Computed values

| compound | symmetry | system | theory | remark | result |
|---|---|---|---|---|---|
| In-Ga-Zn oxide (amorphous, 2:1:2 metal atomic ratio) | - | Ga atom (bonded to 5 O at 1.89 to 2.08 Å), undefected host, quenched structure no. 2 | r2SCAN with semicore states | such values missed their lab check; a learned potential made the glass | nuclear quadrupole coupling constant C_Q of ⁷¹Ga 15.2 MHz |
| cubic nickel | #225 | O interstitial defect (O_i), FM, ground-state site, O–Ni CN = 6, μ_O from H2O less the released H2 | r2SCAN on rescaled RPBE geometries | the same calculation in RPBE missed its lab check on heats of solution; this functional tends to overestimate metals' moments | solution energy without ZPE correction 3.14 eV; solution energy including RPBE zero-point energy 2.91 eV |
| amorphous Al2O3 with 7.2 OH/nm² | - | reaction MoCl5 → MoCl5* (between the inhibitors) at a full inhibitor layer of bis(dimethylamino)dimethylsilane (bound by SiMe2(NMe2)2 + H* → SiC4H12N* + C2H7N; 1.8 per nm²), 1.11 nm² surface unit cell, gas-phase pressure of 10 Pa | transition-state theory on optB88-vdW//r2SCAN+rVV10 | not checked against measurements; from a constrained structure, not a true saddle; one patch of a glass that a learned potential made; the product can fall back, so it assumes a further step that takes 1 s; the slab has a lower form; the top may be a constrained point on the way into the layer; with estimated vibrations | log10(net TOF / s⁻¹) at 250 °C, without competing reactions 0.8; log10(net TOF / s⁻¹) at 400 °C, without competing reactions -2.9; log10(net TOF / s⁻¹) at 550 °C, without competing reactions -5.2 |
| perovskite SrTiO3:Ca (4 Ca_Sr per 8 f.u.) | - | one quasi-random cell, (001) film clamped to the lattice of SrMoO3, space group Pm | DFT-PBEsol | not checked against measurements; the perovskite cell's tilts and polarity may come from its cation order; for one orientation of the dopants | ΔE_strain relative to the unstrained structure 31.8 meV per formula unit |
| gaseous MoClBr⁻ | - | sextet, anion of: bromochloromolybdenum | ωB97X-D3(BJ) | - | Mo–Cl distance 2.429 Å; Mo–Br distance 2.569 Å; Br–Mo–Cl interatomic angle 180 ° |
| bare TiN (100) substrate | - | N atom (in C2H6N; bonded to 2 C, and to Ti of the surface) of the adsorbed product of the step SiMe3(NMe2) → SiMe3* + NMe2*, θ = 0.86 nm⁻² | r2SCAN+rVV10 | the product may have lower forms | interatomic distance between bonded N and C atoms 1.44 Å; adsorbate–surface N–Ti bond length 1.97 Å; vertical offset Δz from the highest non-H atom of the pre-adsorption surface 2.1 Å |
| amorphous Ga2O3 | - | Ga atom (bonded to 4 O at 1.82 to 1.89 Å) (the higher in coupling of 2 such), defect-free, quenched sample 3 | LAK on r2SCAN geometries | such values missed their lab check; a learned potential made the glass | nuclear quadrupole coupling constant C_Q of ⁷¹Ga 24.1 MHz |
| ionic dissociation of C4H4O4 in liquid H2O yielding C4H3O4⁻ + H⁺ | - | ligand, in any protonation state: maleate | LC-ωPBE-D3(BJ)/SMD//B3LYP-D4 with no outer waters and a literature proton hydration energy | the same calculation in ωB97M-V/SMD missed its lab check; the method's mean absolute error on like measurements is 3.8 log units | pK_a at 25 °C 5.1 |
| SiH2Cl2 adsorbed on Mo(111) | - | - | rev-vdW-DF2 | some starts fell apart, so it may be short-lived | shortest interfacial Si–Mo bond, adsorbate Si to surface Mo 2.49 Å; shortest interfacial H–Mo bond, adsorbate H to surface Mo 1.87 Å; shortest interfacial Cl–Mo bond, adsorbate Cl to surface Mo 2.58 Å; d_max(Cl-Si) within the adsorbate 2.25 Å; d_max(Si-H) within the adsorbate 1.74 Å |
| interstitial H near the Si4O5N2/Si(001) interface | - | 0.9 Å into the Si from interface 1, bonded to 1 N at charge +1, bonded to 1 Si at charge -1, Fermi level at the VBM of Si, against H2 molecules | HISS | one site in one model; not checked against measurements | formation energy of the defect with charge q = -1 2.11 eV |
| In-Ga-Zn oxide (amorphous, 1:3:2 metal atomic ratio) | - | Ga atom (bonded to 5 O at 1.85 to 2.04 Å), undefected host, quenched structure no. 3 | DFT-r2SCAN | such values missed their lab check; a learned potential made the glass | nuclear quadrupole coupling constant C_Q of ⁷¹Ga -21.6 MHz; asymmetry parameter η of the electric field gradient tensor 0.88 |
| wurtzite zinc oxide | #186 | H interstitial defect (H_i), at the global minimum of its migration energy profile | DFT-HSE06 | a rival form or path lies close; not checked against measurements | algebraically smallest eigenvalue of Pij, the elastic dipole tensor, in the +1 charge state with EF at the valence-band edge (positive if the crystal expands) 8.2 eV; second-largest principal value of the elastic dipole tensor Pij at q = +1 with the Fermi level at the valence band edge (positive sign for expansion) 8.5 eV; largest elastic dipole eigenvalue at charge +1, Fermi energy at the valence-band maximum (positive if the lattice expands) 8.5 eV |
| single gas-phase pair of neutral K and Br atoms | - | spin treatment: unrestricted, state: lowest found | scalar-relativistic r2SCAN | - | expectation value of the S² operator with the atoms 0.2 Å apart 0.00; expectation value of the S² operator with the atoms 0.25 Å apart 0.00; expectation value of the S² operator with the atoms 0.3 Å apart 0.00; expectation value of the S² operator with the atoms 0.35 Å apart 0.00; expectation value of the S² operator with the atoms 0.4 Å apart 0.00; expectation value of the S² operator with the atoms 0.45 Å apart 2.01 |
| atomic H adsorbed on Ru(10-15) | - | - | optB88-vdW//rev-vdW-DF2 | the same calculation in rev-vdW-DF2 missed its lab check | formation energy with H2(g) as the reference state -0.61 eV |
| monoclinic ZrO2 | P21/c | F on O's site, threefold O site, charge +1 | DFT-r2SCAN | - | smallest eigenvalue of the on-site force-constant matrix of F 2.7 eV/Å²; on-site force constant of F along the intermediate principal axis 8.2 eV/Å²; on-site IFC of F (stiffest axis) 14.9 eV/Å² |
| amorphous In-Ga-Zn oxide (In:Ga:Zn = 3:1:2) | - | O atom (bonded to 1 In and 3 Zn; 3.25 Å from the defect) at interstitial H (charge -1; as a hydroxyl; nearest metals Ga at 2.3 Å, In at 2.7 Å, In at 2.7 Å, Zn at 3.1 Å and In at 3.2 Å) | HSE06 on r2SCAN geometries | such values missed their lab check; a learned potential made the glass; metals trap two of the electrons, and in HSE06 such forms are almost never as stable as charge +1; includes a lasting rearrangement of the glass | C_Q (e²qQ/h) of ¹⁷O 2.81 MHz |
| GaN with Si3N4 films on its polar faces | - | Ga dangling bond (backed by three N) (charge +1; 1.1 Å into the GaN from the interface at the Ga face (0001) of GaN; nearest its centre are Ga at 0.0 Å, N at 1.9 Å and N at 1.9 Å) in a stack | PBEsol on HSE06 geometries | atoms' shifts narrowly missed their lab check; one small model of the interface | defect-induced N 1s XPS binding energy shift in the initial-state approximation, averaged over 2 atoms located 3.7 Å from the center of the defect 0.33 eV |
| electron-induced heterolysis SiH3(SH) → SiH3⁺ + SH⁻ in the gas phase | - | - | ωB97M-V//ωB97X-D3(BJ) | not checked against measurements | 0 K thermochemical limit for the reaction 9.48 eV |
| CH3NCCH2 on the Si-terminated (111) surface of NiSi2 | - | - | rev-vdW-DF2 | this method missed its lab check | adsorption energy, with more negative values meaning stronger binding -2.13 eV; energy of formation from CH4(g), NH3(g) and H2(g) 2.98 eV |
| the aqueous equilibrium [Cr(HO2)(H2O)5]²⁺ + HO2⁻ ⇌ [Cr(HO2)2(H2O)4]⁺ + H2O | - | ligand, in any protonation state: peroxide | ωB97M-V/SMD//B3LYP-D4 with no outer waters | this method missed its lab check; the method's mean absolute error on like measurements is 8.1 log units | log stability constant (log₁₀ K) at 25 °C 18.5; ΔG°_rxn(25 °C) -105.7 kJ/mol |
| SiI2OC(CH3)(CHC(CH3)(O)) adsorbed on Si-terminated CoSi2(111) | - | - | rev-vdW-DF2 | - | r_max(C–C), adsorbate-internal bonds 1.52 Å; d_max(C-O) within the adsorbate 1.44 Å; O-Si bond length of the adsorbed species 1.67 Å; d_max(Si-I) within the adsorbate 2.61 Å |
| aqueous Si-O scission with HF2⁻ as the etching species (Si(OH)3-OSi(OH)3 cluster for SiO2) | - | no further explicit waters, etchant at 1 mol/L, associative path | PBE0-D3(BJ)/SMD//B3LYP-D4 | this method missed its lab check; with so few waters the separated reactants lie too high, so the etchant seems too reactive | Gibbs free energy of association of the separated reactants into the reactant complex at 25 °C -19.8 kJ/mol; Gibbs free energy of the first transition state (Si-F bond formation) relative to the separated reactants at 25 °C 21.0 kJ/mol; Gibbs free energy of the intermediate (adduct) relative to the separated reactants at 25 °C 4.5 kJ/mol; free energy of the second transition state (Si–O bond breaking and hydrogen transfer) with respect to the isolated reactants at 25 °C 27.9 kJ/mol; relative Gibbs energy of the post-reaction complex (25 °C, separated reactants as zero) -7.4 kJ/mol |
| gaseous WF5(SH)⁻ | - | doublet, anion of: pentafluoro(sulfanyl)tungsten | ωB97X-D3(BJ) | - | largest angle subtended at W by F and S 180 ° |
| Sc4NCl6 | Pbam | r2SCAN structure, axes c < a < b | LAK + Boltzmann transport with a constant mean free path | the same calculation in r2SCAN missed its lab check; so anisotropic that a polycrystal's value can lie far from the mean; numerically unsure, as it hardly conducts in one direction | ordinary Hall effect (OHE) coefficient in a weak a-axis magnetic field at 295 K (negative for electrons) -18.3 ×10⁻¹⁰ m³/C; ordinary RH (B ∥ b, B → 0, 295 K) -17.8 ×10⁻¹⁰ m³/C; RH (ordinary, B → 0, B ∥ c, T = 295 K, negative if electron-like) 136 ×10⁻¹⁰ m³/C; ordinary Hall effect (OHE) coefficient averaged over orientations at 295 K (weak field, negative for electrons) 33.2 ×10⁻¹⁰ m³/C |